First-principles data

HSE06+D3 run on C9H7N5 in P-1, at 3 GPa finished: calculated direct gap Eg,dir = 4.549 eV
r²SCAN+rVV10 run on triclinic SbPbF7 in P-1, at 2 GPa finished: calculated direct gap Eg,dir = 4.521 eV
TASK run on orthorhombic Al4ZrGeS10 in Amm2 finished: calculated direct gap Eg,dir = 1.332 eV
B3LYP run on trigonal Al3PAsSb in P3m1 finished: calculated direct gap Eg,dir = 1.915 eV
DD-RSH-CAM run on rhombohedral CB4Cl6O in R3m, +4.5% shear strain between [0001] and [11-20] finished: calculated direct gap Eg,dir = 7.775 eV
HSE06 run on tetragonal K2CdGeO4 in I-4 finished: calculated direct gap Eg,dir = 4.100 eV
vdW-DF2 run on PbHfS3 in R-3, on the lattice of BaHfS3 finished: calculated direct gap Eg,dir = 1.832 eV
HISS+SOC run on InSiGe2C3N in Pm, on the lattice of GaSiGe2C3N finished: calculated direct gap Eg,dir = 4.456 eV, hole effective mass (harmonic mean over directions) = 0.560 m₀